| formula | space group | system | method | remark | result |
|---|---|---|---|---|---|
| ScAg5As | P4/mmm | on the lattice of ScPd5As | DFT (LDA) | - | density of states N(E) averaged over approximately E_F ± 0.2 eV 0.512 states/eV per atom |
| YNi2B2 | Fddd | +2% uniaxial strain along [001] | DFT-PBEsol | - | density of states N(E) averaged over approximately E_F ± 0.2 eV 0.602 states/eV per atom; strain energy E_s 1.567 meV/atom; σ (uniaxial, tension positive) 1.789 GPa |
| Eu2MgZnAl6 | C222 | +3% biaxial strain in (100), no Poisson relaxation | DFT-PBEsol | doubtful | density of states N(E) averaged over approximately E_F ± 0.2 eV 0.828 states/eV per atom |
| Yb2AgAuIn4 | Amm2 | under uniaxial strain of -1.5% in the [010] direction | DFT-r2SCAN | doubtful: the average over energy may be far from the value at the Fermi level itself, and can even change the other way | density of states N(E) averaged over approximately E_F ± 0.2 eV 1.987 states/eV per atom |
| LaIrSbO6 | P312 | (0001) in-plane biaxial strain of -3% | DFT-PBEsol | - | density of states N(E) averaged over approximately E_F ± 0.2 eV 0.570 states/eV per atom; DOS spin polarization near E_F -79.88 %; highest spin magnetic moment among all atomic sites 0.617 Bohr magnetons; strain energy E_s 19.74 meV/atom; half-trace of the in-plane stress tensor (compression negative) -7.411 GPa |
| B2 CoSi | - | (001) in-plane biaxial strain of -1.5% | r²SCAN-L | - | density of states N(E) averaged over approximately E_F ± 0.2 eV 0.539 states/eV per atom; Fermi velocity averaged over the Fermi surface 3.074 10⁵ m/s; DOS spin polarization near E_F -49.85 %; highest spin magnetic moment among all atomic sites 0.688 Bohr magnetons; half-trace of the in-plane stress tensor (compression negative) 0.295 GPa |
| Pt2CuZn | Pmmm | - | DFT-HSE06 | - | density of states N(E) averaged over approximately E_F ± 0.2 eV 0.238 states/eV per atom; Fermi velocity averaged over the Fermi surface 11.01 10⁵ m/s |
| FeCoSn4 | I422 | - | PBEsol+SOC | - | density of states N(E) averaged over approximately E_F ± 0.2 eV 0.739 states/eV per atom; highest spin magnetic moment among all atomic sites 1.167 Bohr magnetons; maximum on-site orbital magnetic moment (absolute value) 0.070 Bohr magnetons |
| SrAu2Ga2 | P4/nmm | - | r²SCAN+SOC | - | density of states N(E) averaged over approximately E_F ± 0.2 eV 0.410 states/eV per atom |
| TiNbO4 | I-4m2 | +4.5% shear deformation between [100] and [001] | SCAN | - | density of states N(E) averaged over approximately E_F ± 0.2 eV 0.359 states/eV per atom; DOS spin polarization near E_F 76.72 %; highest spin magnetic moment among all atomic sites 0.516 Bohr magnetons |
| Pd6SbTe2 | I4mm | - | r²SCAN-L | - | density of states N(E) averaged over approximately E_F ± 0.2 eV 0.535 states/eV per atom |
| VSe | P6_3/mmc | under uniaxial strain of +2.4% in the [1-100] direction | DFT (LDA) | not the ground state | density of states N(E) averaged over approximately E_F ± 0.2 eV 1.173 states/eV per atom; Fermi velocity averaged over the Fermi surface 2.078 10⁵ m/s; DOS spin polarization near E_F 62.72 %; highest spin magnetic moment among all atomic sites 2.066 Bohr magnetons |
| Ta5Mn4Rh | P4/mmm | - | DFT (LDA) | - | density of states N(E) averaged over approximately E_F ± 0.2 eV 0.701 states/eV per atom |
| RuPd2NiSi4 | Pm | under uniaxial strain of -1% in the [010] direction | r²SCAN-L | - | density of states N(E) averaged over approximately E_F ± 0.2 eV 0.227 states/eV per atom |
| TcPt3O6 | Cmmm | - | DFT-HSE06 | - | density of states N(E) averaged over approximately E_F ± 0.2 eV 0.169 states/eV per atom; modulus of rigidity (Hill average) 104.3 GPa; E_VRH 275.7 GPa; VRH Poisson's ratio 0.322; polycrystalline P-wave velocity 5.844 km s⁻¹; shear sound speed (polycrystalline) 2.996 km s⁻¹ |
| TiTa2Mo | Immm | - | DFT (LDA) | - | density of states N(E) averaged over approximately E_F ± 0.2 eV 1.159 states/eV per atom; Fermi velocity averaged over the Fermi surface 3.904 10⁵ m/s |
| Rb2ScRuO6 | Fm-3m | with the lattice vectors of K2ScRuO6 | MS0 | - | density of states N(E) averaged over approximately E_F ± 0.2 eV 0.430 states/eV per atom |
| Sc3HfCo4 | Pmmm | (001) in-plane biaxial strain of -1.5% | DFT-r2SCAN | - | density of states N(E) averaged over approximately E_F ± 0.2 eV 0.341 states/eV per atom; DOS spin polarization near E_F 42.97 %; highest spin magnetic moment among all atomic sites 1.017 Bohr magnetons |
| PdCu | R-3m | - | SCAN | - | density of states N(E) averaged over approximately E_F ± 0.2 eV 0.446 states/eV per atom; Fermi velocity averaged over the Fermi surface 6.614 10⁵ m/s; total energy with respect to the CsCl structure type 33.46 meV/atom |
| Cd4PbTe5 | R-3m | at 4.5 GPa | DFT-HSE06 | doubtful | density of states N(E) averaged over approximately E_F ± 0.2 eV 0.142 states/eV per atom |
| Mg2SiGe2 | R3m | - | DFT-r2SCAN | - | density of states N(E) averaged over approximately E_F ± 0.2 eV 0.321 states/eV per atom |
| Ti3Cu2In3 | P-62m | (0001) in-plane biaxial strain of +0.8% | rVV10 | - | density of states N(E) averaged over approximately E_F ± 0.2 eV 0.896 states/eV per atom; DOS spin polarization near E_F -11.11 %; highest spin magnetic moment among all atomic sites 0.079 Bohr magnetons; strain energy E_s 1.086 meV/atom; half-trace of the in-plane stress tensor (compression negative) 1.185 GPa |
| MgRh6Cu | C2/m | - | DFT-r2SCAN | - | density of states N(E) averaged over approximately E_F ± 0.2 eV 0.914 states/eV per atom |
| YNi2Ga | P6_3/mmc | (0001) in-plane biaxial strain of -3% | DFT-r2SCAN | - | density of states N(E) averaged over approximately E_F ± 0.2 eV 0.581 states/eV per atom; strain energy E_s 26.00 meV/atom; half-trace of the in-plane stress tensor (compression negative) -8.316 GPa |
| Y4PdNi2Zn | R-3m | - | HISS+SOC | - | density of states N(E) averaged over approximately E_F ± 0.2 eV 0.577 states/eV per atom |
| Cu3InO6 | Cmmm | - | DFT (LDA) | - | density of states N(E) averaged over approximately E_F ± 0.2 eV 0.756 states/eV per atom; highest spin magnetic moment among all atomic sites 0.001 Bohr magnetons |
| PdIn2 | I4/mcm | - | WC | doubtful | density of states N(E) averaged over approximately E_F ± 0.2 eV 0.376 states/eV per atom |
| WMoRuCu | Pmm2 | - | DFT-PBEsol | - | density of states N(E) averaged over approximately E_F ± 0.2 eV 0.749 states/eV per atom; Fermi velocity averaged over the Fermi surface 3.937 10⁵ m/s |
| fcc Sb | - | - | GW (G₀W₀@PBEsol) | - | density of states N(E) averaged over approximately E_F ± 0.2 eV 0.680 states/eV per atom; Fermi velocity averaged over the Fermi surface 14.33 10⁵ m/s |
| VTiNbS6 | Cm | -2.25% uniaxial strain along [010] | rev-vdW-DF2 | - | density of states N(E) averaged over approximately E_F ± 0.2 eV 0.569 states/eV per atom; DOS spin polarization near E_F 9.37 %; highest spin magnetic moment among all atomic sites 0.879 Bohr magnetons; strain energy E_s 4.678 meV/atom; σ (uniaxial, tension positive) -3.518 GPa |
| BaIrGeO6 | P312 | - | DFT-r2SCAN | doubtful: the average over energy may be far from the value at the Fermi level itself, and can even change the other way | density of states N(E) averaged over approximately E_F ± 0.2 eV 0.180 states/eV per atom |
| Sr4Ga3Si | Pmm2 | - | optPBE-vdW | - | density of states N(E) averaged over approximately E_F ± 0.2 eV 0.773 states/eV per atom |